Formula	Symmetry	Theory	Heat of formation [eV/atom]	experimental value
Ga1 Ru2 Sc4 Zn1	R-3m	r2SCAN	-0.58	-
Al2 Br8 Ni1	C2/c	r²SCAN+U+rVV10	-1.08	-
Gd4 Ir1 Mg1	F-43m	r2SCAN	-0.41	-
Ca1 Cl1 P1 Sr1	P3m1	r²SCAN+rVV10	-1.94	-
C22H15NOS	P-1	r²SCAN+rVV10	0.00	-
Cu1 F8 K1 Pb2	P-1	r2SCAN	-2.32	-
Sr2Pd4Bi3Sb	P-4m2	r²SCAN+rVV10	-0.67	-
CuC₃N₃H₄Cl	P-1	r²SCAN+rVV10	-0.12	-
Al4 Ir1 La1	Cmcm	r2SCAN	-0.73	-
Se2 Ta6 Te1	C2/m	r²SCAN+rVV10	-0.44	-
Bi1 Sc2 Yb1	Cmcm	r²SCAN+rVV10	-0.61	-
Mn2 O4 Zn1	Fddd	r²SCAN+U	-1.97	Mn2 O4 Zn1 (hetaerolite, I41/amd): formation enthalpy = -1337 kJ/mol (298.15 K)
Al2 La1 Y1	Fm-3m	r2SCAN	-0.40	-
Ni1 Pd3	P6₃/mmc	r2SCAN	0.04	-
Cl3 Cr1 Rb1	C2/c	r²SCAN+U+rVV10	-1.75	-
Cu1 La1 Y2	P4/mmm	r2SCAN	-0.07	-